With RPBE, we obtain for a (001)-oriented surface of rock-salt HfC (space group Fm-3m) (13.9 Å film) (remark: doubtful: it includes the strain energy of another functional's geometry) a surface energy of 1.6 J/m2. When HfC (phase not stated) is measured, the mean surface energy is 2.13 J/m² (1723 K, multiphase equilibrium).
With PBE, we obtain for neutral hydrogen at an interstitial site (H_i) in SnSi11 (space group R3) (24-atom cell) a calculated widest gap near the Fermi level of 0.201 eV and a calculated gap between filled and empty levels of 0.000 eV.
With PBEsol, we obtain for CaCdF4 (space group C2/m) a lattice constant a of 12.68 Å, a lattice constant b of 3.822 Å, a lattice constant c of 6.634 Å, a density of 4.795 g/cm³, a mean distance to the nearest neighbour of 2.340 Å and a β of the conventional cell of 100.1 °.
With PBE, we obtain for a neutral vacancy on the gallium sublattice (VGa) (site 1 of 2) in In3Ga2AlN6 (space group Cm) (36-atom cell) a net spin moment of the cell of 2.965 μB and a largest spin moment on one atom of 0.450 μB.